Computed values

compound; space group; case; method; volume [Å³/atom]
triclinic Mg2SiGeO6; P1; +1.5% uniaxial deformation along [001]; PET-OMat-S (machine-learned potential); 11.3